Calculated properties

rev-vdW-DF2 gives MoO3 in Cmcm ((010)-plane biaxial strain: -1.6%) a first-shell Mo bond distance (max.) of 1.679 angstrom and an out-of-plane strain ε_⊥ for the (010) orientation of 2.646 %.
r2SCAN meta-GGA gives NbW2Mo3 in Cmm2 (-3% biaxial strain in the (010) plane) a first-shell Mo bond distance (max.) of 3.210 angstrom and an out-of-plane strain ε_⊥ for the (010) orientation of 2.644 %.
r2SCAN meta-GGA predicts that WMoN2 in Pmm2 (+0.75% uniaxial strain along [100]) has a first-shell Mo bond distance (max.) of 2.230 angstrom and an average transverse strain of -0.179 %.
PBE+D3(BJ) predicts that ordered W0.5Mo0.5Se2 in Pmmn ((010)-plane biaxial strain: -0.5%) has a first-shell Mo bond distance (max.) of 2.530 angstrom and an out-of-plane strain ε_⊥ for the (010) orientation of 0.204 %.
rVV10 gives ordered W0.5Mo0.5Te2 in Pmmn (+1.5% axial strain in the [001] direction) a first-shell Mo bond distance (max.) of 2.781 angstrom and an average transverse strain of -0.325 %.
PBE+D3(BJ) predicts that Mo2SSe2Te in Cm (at 4 GPa) has a first-shell Mo bond distance (max.) of 2.691 angstrom and a ΔV/V of -6.001 %.
r²SCAN+D3(BJ) gives ordered W0.5Mo0.5Se0.75Te1.25 in Pm ((001)-plane biaxial strain: +0.75%) a first-shell Mo bond distance (max.) of 2.880 angstrom and an out-of-plane strain ε_⊥ for the (001) orientation of -0.659 %.
DFT (PBEsol) gives Mo7CrN8 in Pmm2 a first-shell Mo bond distance (max.) of 2.209 angstrom.
DFT (PBEsol) predicts that W2MoO9 in Cmmm ((001)-plane biaxial strain: +2.4%) has a first-shell Mo bond distance (max.) of 1.935 angstrom and an out-of-plane strain ε_⊥ for the (001) orientation of -0.272 %.
PBE+D3(BJ) predicts that ordered W0.25Mo0.75Te2 in Pm (+1% axial strain in the [010] direction) has a first-shell Mo bond distance (max.) of 2.880 angstrom and an average transverse strain of -0.312 %.
PBE+D3(BJ) predicts that ordered MoSe1.25Te0.75 in Pm ((001)-plane biaxial strain: -0.5%) has a first-shell Mo bond distance (max.) of 2.708 angstrom and an out-of-plane strain ε_⊥ for the (001) orientation of 0.238 %.
DFT (PBE) predicts that FeMoAs2 in Pmn21 (-3% biaxial strain in the (100) plane) has a first-shell Mo bond distance (max.) of 2.571 angstrom and an out-of-plane strain ε_⊥ for the (100) orientation of 3.334 %.
DFT (PBEsol) gives WMo3N4 in Fmm2 (-0.8% uniaxial strain along [010]) a first-shell Mo bond distance (max.) of 2.190 angstrom and an average transverse strain of 0.183 %.
PBE+D3(BJ) gives ordered W0.5Mo0.5S0.5TeSe0.5 in Pmn2_1 ((010)-plane biaxial strain: +2.4%) a first-shell Mo bond distance (max.) of 2.733 angstrom and an out-of-plane strain ε_⊥ for the (010) orientation of -1.052 %.
DFT (PBE) gives Cr7MoN8 in Cm (+0.75% biaxial strain in the (001) plane) (remark: doubtful) a first-shell Mo bond distance (max.) of 2.150 angstrom and an out-of-plane strain ε_⊥ for the (001) orientation of -0.483 %.
DFT (PBE) predicts that MoRe in Cmm2 (pressure: 9 GPa) has a first-shell Mo bond distance (max.) of 2.712 angstrom and a ΔV/V of -2.696 %.